Compound  Space group  System  Theory  Result
I-Cu2WS4  I-42m  -  PET-OMAD-S+D3(BJ) (machine-learned potential)  volume 19.3 Å³/atom
ordered Ge0.25Si0.75O2  P-4  Ga substituting for Si (site 1 of 2), site fraction 1/6  DFT (PBEsol)  lattice constant c 7.640 Å; mean distance from the doped site to its 4 nearest neighbours 1.826 Å; change in volume per atom 2.325 %
Tl2VCS  P-6m2  -  DFT (PBEsol)  density of states within about 0.4 eV of the Fermi level 0.503 states/eV per atom; spin polarisation near the Fermi level 55.08 %; largest spin moment on one atom 0.988 μB
FeAlF5 (iron aluminum fluoride)  Immm  (100) face, 9.0 Å slab  DFT (PBEsol)  largest spin moment on one atom 3.596 μB